First-principles data

crystal; symmetry; system; method; remark; ionization energy [eV]
monoclinic Ga2SeS; Cm, #8; nanosheet, 2 ML; PBEsol+D3(BJ); doubtful; 5.57
Ti2Se3; R-3c; (10-11) surface, 5.2 Å film; r2SCAN meta-GGA; -; 4.96
monoclinic Ca2V2O7; C2/m, #12; (110)-oriented surface, slab thickness = 5.6 Å; HISS; -; 8.49
beta-SrCN2; R-3m, #166; (11-20)-oriented surface, slab thickness = 3.9 Å; N12-SX; -; 5.49
12H polytype of CdI2; P-3m1, #164; nanosheet, 3 ML; rev-vdW-DF2; -; 6.42
orthorhombic InB4Sb5; Imm2, #44; (100)-oriented surface, slab thickness = 7.5 Å; r2SCAN meta-GGA; -; 5.05
rhombohedral TlO3Cl; R3m, #160; (11-20)-oriented surface, slab thickness = 8.9 Å; HSEsol; -; 7.65
orthorhombic Cs3AuGe4; Pmmn, #59; (100)-oriented surface, slab thickness = 17.8 Å; GGA-PBEsol; -; 2.64
tetragonal Be2SeTe; I-42d, #122; (110)-oriented surface, slab thickness = 11.4 Å; WC; -; 5.72
monoclinic SnSe3; P21/m, #11; (100)-oriented surface, slab thickness = 11.1 Å; HSE06 hybrid DFT; -; 4.94
HgZn4Te5; Imm2; (010) surface, 10.9 Å film; GGA-PBEsol; -; 4.94
YHOSe; P21/m; (100) surface, 10.3 Å film; r2SCAN+D3(BJ)-ATM; -; 5.50
trigonal TlCdSbBr6; P312, #149; (11-20)-oriented surface, slab thickness = 14.3 Å; HSE06 hybrid DFT; -; 7.08
orthorhombic Ag3AsSe4; Pmn21, #31; (100)-oriented surface, slab thickness = 4.0 Å; HSE06 hybrid DFT; -; 5.73
orthorhombic YScInN3; Pmmn, #59; (010)-oriented surface, slab thickness = 11.8 Å; HISS; -; 4.56
orthorhombic Cu2GeS2Se; Imm2, #44; (010)-oriented surface, slab thickness = 22.4 Å; HSE06 hybrid DFT; -; 5.21
monoclinic Tl2ReCl2Br4; C2/m, #12; (110)-oriented surface, slab thickness = 23.0 Å; r2SCAN+rVV10; not the ground state; 6.05
monoclinic In4GaAs4Sb; Cm, #8; (010)-oriented surface, slab thickness = 6.5 Å; GGA-PBEsol; -; 4.87
monoclinic HfSn2S4Se2; C2/m, #12; nanosheet, 2 ML; DFT-LDA; -; 6.12
ScOI; -; nanosheet; optB88-vdW; -; 5.93
monoclinic Sn2S3Se; C2/m, #12; nanosheet, 2 ML; HSE06+D3; -; 6.82
monoclinic SrZn2F6; C2/m, #12; (010)-oriented surface, slab thickness = 6.0 Å; r2SCAN meta-GGA; -; 7.42
tetragonal RbK2OsO4; I-4m2, #119; (100)-oriented surface, slab thickness = 12.7 Å; HSE06 hybrid DFT; -; 4.26
Cu2CrS4; -; neutral Cu vacancy in a sheet, 28-atom cell; GGA-PBEsol; -; 5.47
orthorhombic Lu2ZrO5; Cmcm, #63; (001)-oriented surface, slab thickness = 5.4 Å; HSE06 hybrid DFT; -; 5.22
orthorhombic Hg3Zn2Te5; Imm2, #44; (100)-oriented surface, slab thickness = 4.5 Å; r2SCAN+D4; -; 5.36
tetragonal In2GaAs2Sb; I-4m2, #119; (100)-oriented surface, slab thickness = 10.7 Å; vdW-DF2; -; 4.80
rhombohedral RbBiF6; R-3, #148; (11-20)-oriented surface, slab thickness = 11.7 Å; r2SCAN meta-GGA; -; 10.19
triclinic CuZn2P2O8; P-1, #2; (001)-oriented surface, slab thickness = 12.3 Å; GGA-PBEsol; -; 7.15
orthorhombic TlPbBr3; Cmcm, #63; (110)-oriented surface, slab thickness = 12.4 Å; HISS+SOC; -; 7.06
Ga3Al2P3Sb2; Imm2; (100) surface, 6.1 Å film; HSE06 hybrid DFT; -; 5.60
hexagonal BeO; P63/m, #176; (0001)-oriented surface, slab thickness = 6.9 Å; r2SCAN meta-GGA; -; 7.73